First-principles data

* gas-phase reaction Ru(C2H5)Cp(CO) + cyclo[NHSiH2NHSiH2] → RuH(cyclo[NSiH2NHSiH2])(C2H5)Cp(CO), second reactant: a molecular model of a silazane ring of two Si; surface modeled: silicon nitride: ωB97M-V//ωB97X-D3(BJ) Eckart tunneling coefficient of the highest-lying transition state at 100 °C 1.7, Eckart tunneling coefficient of the highest-lying transition state at 200 °C 1.4, Eckart tunneling coefficient of the highest-lying transition state at 300 °C 1.3, Eckart tunneling coefficient of the highest-lying transition state at 400 °C 1.2
* second intermediate in the aqueous cleavage of the Si-O bond of Si(OSiH3)F2-OSiH3 (a cluster model of SiO2) by F⁻, 3 further explicit waters, etchant at 1 mol/L, associative path; at this point: adduct: ωB97M-V/SMD//B3LYP-D4 Si-O Wiberg bond order (bond to the leaving group) 0.60, intrinsic atomic orbital (IAO) charge on the Si center 1.93 e, IAO charge on the leaving O -1.03 e
* aqueous cleavage of the Si-Si bond of SiH(OSiH3)2-SiH3 (a cluster model of silicon's native oxide) by water, 3 further explicit waters, in pure water, associative path: ωB97M-V/SMD//B3LYP-D4 (remark: this method missed its lab check; the change with temperature is unreliable) activation free energy at 80 °C (largest rise from the reactants or any earlier minimum) 109.7 kJ/mol, log10 of the per-bond transition state theory rate in s⁻¹ at 80 °C in pure H2O -3.4, activation free energy at 160 °C (largest rise from the reactants or any earlier minimum) 124.6 kJ/mol, log10 of the per-bond transition state theory rate in s⁻¹ at 160 °C in pure H2O -2.1
* fluorine-terminated silicon (100)-(2×1) with one fluorine atom at each end of every dimer, band of the Si-F stretch of F bonded to Si (8 modes per cell), 1.2 nm² cell: GGA-PBEsol avg. bond length (stretching bonds) 1.614 Å
* molybdenum (Im-3m), freestanding nanowire (growth direction [100], diameter 1.26 nm), 25 atoms per repeat: r²SCAN average bond length change upon relaxation from the ideal cut -1.9 %, maximum wire width measured from nucleus to nucleus 12.0 Å
* cubic yttrium(III) oxide, N replacing O next to an O vacancy, in its lowest form at each charge: DD-r²SCAN (remark: not checked against measurements) lowest eigenvalue of the elastic dipole tensor in charge state +1, with the Fermi level at the VBM (positive for lattice expansion) -0.7 eV, intermediate principal component of the defect elastic dipole in charge state +1, Fermi energy at the valence-band maximum, positive for a defect that expands the host 5.7 eV, maximum eigenvalue of the elastic dipole tensor Pij for q = +1 and EF = E_VBM (positive = expansive) 7.1 eV
* formation of [Ta(C6H5O7)(OH)3]⁻ from aqueous [Ta(C6H6O7)(OH)3(H2O)] with release of H2O and H⁺, ligand, in any protonation state: citrate: PBE0-D3(BJ)/SMD//B3LYP-D4 with 12 explicit outer waters (remark: the same calculation in ωB97M-V/SMD missed its lab check; the method's mean absolute error on like measurements is 2.2 log units) acidity constant pK_a at 25 °C -4.0
* hafnium mononitride (Fm-3m), Au replacing Hf, rich limits set by the pure elements or spontaneous vacancies, ignoring other compounds: r²SCAN (remark: not checked against measurements) solution energy of Au under Hf-rich conditions, relative to bulk Au 5.42 eV, solution energy of Au under N-rich conditions, relative to bulk Au 4.54 eV
* AbC AcB-stacked antiparallel heterobilayer of SnS2 on HfS2, sites lettered from the bottom, anions in capitals, strained to a common lattice: optB86b-vdW (remark: not checked against measurements; sensitive to the choice of valence shells) interlayer separation measured between the facing planes of atoms 2.974 Å
* amorphous indium zinc oxide with an atomic In:Zn ratio of 1:3, O atom (neighbours Zn at 1.97 Å (which has 4 O), Zn at 2.07 Å (5 O), In at 2.17 Å (6 O), In at 2.24 Å (6 O); H at 2.12 Å; 2.12 Å from the defect) at interstitial H (charge 0; as H on metal; nearest metals Zn at 1.7 Å, Zn at 2.1 Å, Zn at 2.8 Å, Zn at 3.0 Å and Zn at 3.1 Å): LAK on r²SCAN geometries (remark: a learned potential made the glass; the structure isn't a minimum in HSE06; this form is never the stable one in HSE06) ¹⁷O Fermi contact term -64.0 MHz, smallest-magnitude ¹⁷O A-tensor principal component -44.0 MHz, ¹⁷O hyperfine principal value (intermediate in magnitude) -44.0 MHz, principal value of A(¹⁷O) with the largest magnitude -104 MHz
* cleavage of nitrogen from surface-bound CH3N, with CH3 and N both staying adsorbed, on tetragonal MoSi2(112) terminated by silicon: optB88-vdW//rev-vdW-DF2 (remark: the same calculation in rev-vdW-DF2 missed its lab check) activation barrier relative to the adsorbed reactant 1.99 eV
* quartz (silicon dioxide) (P3221), Er replacing Si, with the pure elements as reservoirs: r²SCAN with HSE06 band edges (remark: not converged with the cell's size; the guest's 4f shell is frozen; not checked against measurements) midgap formation energy 1.03 eV, favoured charge state with the Fermi energy at the middle of the band gap -1 e
* a 4-atom Ir cluster on monolayer 1T-PtSe2, unreacted with the surface: HSE06+D3(BJ)//r²SCAN+rVV10 (remark: the same calculation in r2SCAN+rVV10 missed its lab check; a much lower form may have been missed; rests on an intact structure that is metastable against reacting with the surface; the program warned about an electronic state) energy of the heaped or upright form less the flat-lying form -0.86 eV
* dissociative electron capture by Ta(SiH3)F4 in the gas phase giving TaF4 + SiH3⁻: ωB97M-V//ωB97X-D3(BJ) (remark: not checked against measurements) 0 K thermochemical threshold energy 0.87 eV
* GaHF2···AlH2F product complex formed by gas-phase ligand exchange between GaF3 and AlH3, singlet: PBE0-D3(BJ)//ωB97X-D3(BJ) (remark: not checked against measurements) H(298 K) − ΣH(free reactants, 298 K) -312.5 kJ/mol
* gas-phase electron-impact dissociative ionization CH2NH2 + e⁻ → CH2⁺ + NH2 + 2e⁻, parent molecule: aminomethyl radical: r²SCAN-D4//ωB97X-D3(BJ) (remark: not checked against measurements) 0 K thermochemical threshold energy 14.75 eV
* gaseous NiI(NH2), name: amidoiodonickel: ωB97X-D3(BJ) zero point energy (ZPE) 0.685 eV, harmonic frequency of the softest vibrational mode 76 cm-1, ω_max (harmonic) 3657 cm-1
* interstitial hydrogen near the interface of a pseudomorphic Si0.75Ge0.25 layer on Si(001), 1.3 Å into the Si0.75Ge0.25 from interface 1, bonded to 2 Si at charge +1, bonded to 1 Si at charge -1: r²SCAN (remark: one site in one model; a metastable level in HSE06; its depth differs with its charge; the same calculation in HSE06 missed its lab check) thermodynamic charge-state transition energy (+1/0) from the valence band top of Si0.75Ge0.25 0.39 eV
* amorphous In-Ga-Zn oxide (In:Ga:Zn = 2:1:1), O atom (neighbours Ga at 1.93 Å (which has 4 O), In at 2.16 Å (5 O), In at 2.25 Å (6 O), In at 2.38 Å (4 O); 2.67 Å from the defect) at an O vacancy (charge +1; the missing O was bonded to 3 In and 1 Zn; nearest metals In at 1.4 Å, In at 2.5 Å, In at 2.6 Å, Zn at 2.6 Å and Zn at 3.6 Å): LAK on r²SCAN geometries (remark: a learned potential made the glass; it may ionize in a larger cell; this form is never the stable one in HSE06) s-like net spin within the atom's PAW radius 0.012 electrons, p component of the local spin magnetization in the PAW sphere 0.045 electrons
* a free-standing (011) film of 8 cation layers cut from polar orthorhombic (Pca21) HfO2, polar axis c, with 1 × (F⁻ added on the positive face and O replaced by F on the negative face) per 37 Å² cell: r²SCAN+rVV10 (remark: not checked against measurements) surface energy σ (mean of both faces, relative to the crystal and free HF and H2O at 0 K) 1.26 J m⁻², E − E_ref (ref.: bulk monoclinic P21/c with isolated HF and H2O at 0 K) 411.4 meV per cation, total energy of the corresponding bulk phase relative to the bulk m-phase (P21/c) 44.8 meV per cation, vacuum level offset ΔE_vac (positive polar face minus negative polar face) 2.07 eV
* a-InGaZnO4 (low density, 5.24 g/cc), 13 O atoms (those within 4 Å of the defect) at an O vacancy holding one H (charge +1; as H on metal; the missing O was bonded to 2 Ga and 1 Zn; nearest metals Ga at 1.8 Å, Ga at 2.1 Å, Zn at 2.7 Å, In at 3.6 Å and In at 3.9 Å): r²SCAN (remark: not checked against measurements; a learned potential made the glass; without the cell's charged background, about 0.2 eV higher per unit of positive charge) average initial-state O 1s BE shift vs. the same atoms in the defect-free cell 0.12 eV
* Zr-substituted ZnO (P63mc, Zn-site dopant fraction 1.39%, dopant density 5.9×10²⁰ cm⁻³), periodic array of neutral dopants, at the undoped r2SCAN lattice, no spin-orbit coupling: r²SCAN (remark: not checked against measurements) mean energy of the Zr d level in the conduction band relative to the VBM 4.05 eV, lower edge of the Zr d level in the conduction band relative to the VBM 4.02 eV, high-energy edge of the zirconium d level in the conduction band, measured from the top of the valence band 4.16 eV, filling factor of the Zr d level inside the conduction band (CB) 0.0 %, Zr contribution to the Zr d-derived level in the conduction band 66 %
* gaseous In(NHMe), name: (methylamido)indium: ωB97X-D3(BJ) interatomic distance d(In-N) 2.069 Å
* O vacancy near the interface of amorphous HfO2 on one-layer WSe2, 6.3 Å into the amorphous HfO2 from interface 2, at a site bonded to 3 Hf: HISS (remark: one site in one model; one charge is only metastable; the defect moves or rebonds away from this site; not converged with the cell's size; a lower structure may be missing; the same calculation in HSE06 missed its lab check) (+2/+1) charge transition level above the VBM of monolayer WSe2 4.20 eV